Calculated properties

crystal	space group	system	theory	remark	E$_f$ [eV]
yttrium indium telluride YIn$_3$Te$_4$	R$\bar{3}$m, #166	neutral missing Te atom (next to 3 In and 3 Y), 32-atom supercell, elemental reference states	DFT-LDA	doubtful: it includes the strain energy of another functional's geometry	2.91